crystal; system; theory; remark; optical effective mass of the electrons [m_e]; unscreened plasma energy [eV]
Bi-substituted Si₃Ge (P-4m2, 3.12% of Ge atoms replaced, dopant density 3.8×10²⁰ cm⁻³); neutral dopants arranged periodically in an ordered alloy, fixed undoped r2SCAN cell, without spin-orbit interaction; HSE06 on r2SCAN geometries; "this method missed its lab check; the sampled k-points may miss some valleys"; 0.400; 1.14
cubic In₂O₃ (space group Ia-3) in which Sb replaces 1.56% of the In atoms (4.8×10²⁰ cm⁻³); periodically repeated neutral dopants, site with 6 O neighbors, r2SCAN lattice constants of the pristine host, no SOC; LAK on r2SCAN geometries; the same calculation in HSE06 missed its lab check; 0.384; 1.85
Zn₂SnO₄ (P₄₁₂₂):Ta_Sn 25%, 3.1×10²¹ cm⁻³; periodically doped with neutral impurities, r2SCAN cell parameters from before doping, excluding SOC; LAK on r2SCAN geometries; "the same calculation in HSE06 missed its lab check; the mass is rough, as the band is strongly mixed"; 0.748; 2.39
Zn₂SnO₄ (P₄₁₂₂):Sb_Zn 6.25%, 1.5×10²¹ cm⁻³; dopants: neutral and periodic, site neighbors: 4 O, lattice: undoped r2SCAN, site symmetry: 2, SOC: off; LAK on r2SCAN geometries; the same calculation in HSE06 missed its lab check; 0.535; 1.99
anatase TiO₂ (I41/amd) with a 6.25% Sb fraction on the Ti sublattice (1.8×10²¹ cm⁻³); periodically doped with neutral impurities, r2SCAN cell parameters from before doping, excluding SOC; r²SCAN; the same calculation in HSE06 missed its lab check; 1.14; 1.49
antimony-doped GeO₂ in the rutile (P42/mnm) structure (Sb on 4.17% of Ge sites, 1.5×10²¹ Sb atoms per cm³); periodically doped with neutral impurities, r2SCAN cell parameters from before doping, excluding SOC; r²SCAN; the same calculation in HSE06 missed its lab check; 0.481; 2.07
heavily hafnium-doped GaN (P63mc, 6.25% of the gallium replaced, 2.7×10²¹ dopant atoms/cm³); periodically doped with neutral impurities, r2SCAN cell parameters from before doping, excluding SOC; r²SCAN; "the same calculation in HSE06 missed its lab check; the mass is rough, as the band is strongly mixed"; 0.743; 2.26
hydrogen-doped GeO₂ in the rutile (P42/mnm) structure (H on 2.08% of O sites, 1.5×10²¹ H atoms per cm³); periodically doped with neutral impurities, r2SCAN cell parameters from before doping, excluding SOC; r²SCAN; "the same calculation in HSE06 missed its lab check; the mass is rough, as the band is strongly mixed"; 0.779; 1.62